DFT results

formula & symmetry & functional & result \\
\hline
TaMoAs2S4 & P2/m & r²SCAN & density 5.51 g/cm³; energy above competing phases 38 meV/atom; cohesive energy 4.67 eV/atom; states at Fermi level 0.27 per eV per atom \\
InMoN2 & P-6m2 & r²SCAN & density 7.70 g/cm³; cohesive energy 4.65 eV/atom; states at Fermi level 0.507 per eV per atom \\